Computed values

[LAK on r2SCAN geometries] a-InGaZnO (In:Ga:Zn = 2:2:1), O atom (bonded to 1 In, 1 Ga and 2 Zn; 3.29 Å from the defect) at interstitial H (charge -1; as a hydroxyl; nearest metals Zn at 2.5 Å, Ga at 2.5 Å, In at 2.8 Å, Zn at 2.8 Å and In at 3.0 Å) (remark: such values missed their lab check; a learned potential made the glass; metals trap two of the electrons, and in HSE06 such forms are almost never as stable as charge +1): quadrupole coupling C_Q of ¹⁷O = -3.18 MHz
[PBEsol] monoclinic ZrO2, space group P21/c, doped with iron (6.25% of cation sites) and containing 1.56% compensating oxygen vacancies, stress-free, one quasi-random Zr30Fe2O63 cell (remark: not checked against measurements): shortest edge of the pseudocubic cell = 5.128 Å, middle edge of the pseudocubic cell = 5.185 Å, longest edge of the pseudocubic cell = 5.297 Å